We ran DFT (r2SCAN) on monoclinic ordered In0.5Al0.5S [C2/m, no. 12] and found that its volume is 25.5 Å³ per atom. When monoclinic ordered Ge0.25Si0.75 [Cc, no. 9] (-3% uniaxial strain along [100]) is calculated with GFN1-xTB (tight binding), the volume is 20.5 Å³ per atom. We ran r²SCAN-L on trigonal Ta2TiSi3C6 [P3m1, no. 156] and found that its volume is 12.1 Å³ per atom. When tetragonal V5RuGa2 [P-4m2, no. 115] is calculated with DFT-PBEsol, the volume is 13.1 Å³ per atom. When RbLuRuH6 [F-43m] is calculated with r²SCAN+D3(BJ)-ATM, the volume is 11.0 Å³ per atom. We ran DFT (r2SCAN) on monoclinic Hf4Ga3Si5 [Cm, no. 8] and found that its volume is 16.8 Å³ per atom. When trigonal ordered PbSe0.5Te0.5 [P-3m1, no. 164] is calculated with MACE-MPA-0 (machine-learned potential), the volume is 40.9 Å³ per atom. We ran AM05 on monoclinic Li2CdSnSe2Te2 [C2, no. 5] and found that its volume is 29.1 Å³ per atom.